Simulation summary

tetragonal Hf₂InAlC [P4/mmm] by PET-OMAD-S (machine-learned potential) => lowest Γ-point phonon frequency excluding acoustic modes (imaginary reported as negative) 114.2 cm-1